Calculated properties

hydroxylated monoclinic HfO2(-111), with 2.3 terminal OH and 2.3 bridging OH per nm², reaction Ru(tmm)(CO)3 → RuC7H6O3* (in which the surface's O-H bond parts; Ru(tmm)(CO)3 = tricarbonyl(trimethylenemethane)ruthenium) at a full inhibitor layer of (dimethylamino)trimethylsilane (bound by SiMe3(NMe2) + H* → SiC3H9* + C2H7N; 3.1 per nm²), less one molecule per cell,, 1.31 nm² cell, gas at 10 Pa
functional: transition-state theory on rev-vdW-DF2//r²SCAN+rVV10
remark: not checked against measurements; the reference layer relaxed to a lower form; with estimated vibrations
Arrhenius activation energy for reaction from the adsorbed state (250 °C): 0.96 eV
log10 of the first-order rate constant for reaction of the adsorbed species, in s⁻¹, at 250 °C: 3.9
lg(k_rev/s⁻¹), T = 250 °C: 6.3
log10(r_fwd / s⁻¹) per site at 250 °C, reverse reaction neglected: -8.7

TiN (100), bare, reaction [I]* + Ru(EtCp)2 → EtCp* + [I]Ru(EtCp)* (Ru(EtCp)2 = bis(ethylcyclopentadienyl)ruthenium) at a full inhibitor layer of iodoethane (bound by EtI → C2H5* + I*; 1.7 per nm²), less one molecule per cell,, 1.78 nm² periodic slab, gas held at 10 Pa
functional: transition-state theory on r²SCAN+rVV10
remark: not checked against measurements; with estimated vibrations
Arrhenius activation energy for reaction from the adsorbed state (250 °C): 1.89 eV
log10(ν / s⁻¹) of the reaction out of the adsorbed state at 250 °C: 13.5
log10 of the first-order rate constant for reaction of the adsorbed species, in s⁻¹, at 250 °C: -4.7
lg(k_rev/s⁻¹), T = 250 °C: 5.7
log10(r_fwd / s⁻¹) per site at 250 °C, reverse reaction neglected: -5.2

a-SiO2 (4.1 OH/nm²), reaction O-H* + Co(iPr-amd)2 → O-Co(iPr-amd)* + HiPr-amd (Co(iPr-amd)2 = bis(N,N'-diisopropylacetamidinato)cobalt), 1.45 nm² periodic slab, gas held at 10 Pa
functional: transition-state theory on rev-vdW-DF2//r²SCAN+rVV10
remark: this method missed its lab check on sticking probabilities; from a constrained structure, not a true saddle; one patch of a glass that a learned potential made; the slab has a lower form; with estimated vibrations
Arrhenius activation energy for reaction from the adsorbed state (250 °C): 0.60 eV
log10 of the first-order rate constant for reaction of the adsorbed species, in s⁻¹, at 250 °C: 3.5
base-10 logarithm of the reactive sticking coefficient, 250 °C: -5.4